Simulation summary

PdNi in R-3m by PBEsol -> average volume per atom 12.7 Å³/atom
ordered Nb₃Al₀.₅Ga₀.₅ in Pm3̄ by LDA -> average volume per atom 16.5 Å³/atom